First-principles data

Task: estimate the r2SCAN meta-GGA result for a Hf_Zr center in ZrTaC₂ (zirconium tantalum carbide) in R3̄m (1 in 8).
Answer: lattice constant a 3.234 Å, lattice constant c 31.74 Å, mean distance from the doped site to its 6 nearest neighbours 2.313 Å and change in volume per atom -0.275 %

Q: What does r2SCAN meta-GGA give for the (100) facet of PuPt₂Si₂ (plutonium platinum silicide) in P4/nmm (6.3 Å film) (remark: not the ground state)?
A: The net moment is 1.1 μB/atom.

Q: What does DFT (PBEsol) give for the (010) facet of HPbOI in Pnma (4.2 Å film)?
A: The calculated band gap is 2.6 eV.

Q: What does PBEsol0+SOC give for a neutral Te-on-Sn antisite (next to 3 S and 3 Se) in Sn4S3Se4Te in R3m (24-atom cell)?
A: The calculated widest gap near the Fermi level is 1.091 eV and the calculated gap between filled and empty levels is 1.091 eV.

Q: What does SevenNet-0 (machine-learned potential) give for hR24-WB3 in R-3m?
A: The energy of formation is -0.3 eV/atom.

Q: What does HSE06 hybrid DFT give for the (010) facet of Pd-Sn compound Pd₁₃Sn₂ in P1̄ (11.9 Å film) (remark: doubtful: it includes the strain energy of another functional's geometry)?
A: The surface energy is 1.5 J/m2.

Task: estimate the PBE0 result for InGaZnO₄ (indium gallium zinc oxide) in R3m.
Answer: calculated widest gap near the Fermi level 3.755 eV and calculated gap between filled and empty levels 3.755 eV
Experimentally, InGaZnO4 (phase not stated) has a band gap of 3.4 eV.

Q: What does r2SCAN+SOC give for the (100) facet of WTaAs₃ (tungsten tantalum arsenide) in C2/m (22.1 Å film)?
A: The work function is 4.9 eV.

Q: What does r2SCAN+D3(BJ) give for the (110) surface of RhZnSb in F-43m (4.3 Å film) (remark: doubtful)?
A: The density of states within about 0.2 eV of the Fermi level is 0.701 states/eV per atom.

Task: estimate the rVV10 result for Sb₂SSe₂ in R3m.
Answer: volume 27 Å³/atom

Task: estimate the r2SCAN meta-GGA result for the (110) facet of Ir-Co-Al compound IrCo₄Al₅ in P4/mmm (6.1 Å film).
Answer: work function 4.9 eV

Q: What does r2SCAN meta-GGA give for a K_Nb center in cubic pyrochlore Ca₂Nb₂O₇ (1 in 8)?
A: The calculated widest gap near the Fermi level is 2.512 eV and the calculated gap between filled and empty levels is 0.000 eV.
Experiment gives undoped Ca2Nb2O7 (phase not stated) a band gap of 4.3 eV (powder).

Task: estimate the HSE06+D3(BJ) result for AgSb₂Te₄ in R3̄m.
Answer: calculated band gap 0.0 eV

Q: What does HSE06 hybrid DFT give for Au₂HgO₄ (gold mercury oxide) in I4₁/a?
A: The calculated band gap is 2.1 eV.

Task: estimate the r2SCAN+D3(BJ) result for V₄O₉N in P1 (middle pair) (remark: doubtful: the reference from which the result counts may be unsound).
Answer: interaction energy of the pair (negative for attraction) -3.297 eV

Task: estimate the vdW-DF-cx result for a Mn_Fe center in NbFeSe₂ (niobium iron selenide) in P2₁/c (1 in 8).
Answer: density of states within about 0.4 eV of the Fermi level 0.551 states/eV per atom, spin polarisation near the Fermi level -12.26 %, net spin moment of the cell 14.24 μB and largest spin moment on one atom 2.558 μB